Calculated properties

monoclinic AcRbS4V (No. 11) by HSE -> theoretical least direct gap 1.90 eV, theoretical band gap with spin-orbit coupling 1.89 eV
tetragonal FeO6RuSn (No. 102) by r²SCAN+U -> log moment slope with log volume 0.29, hydrostatic bulk modulus 208 GPa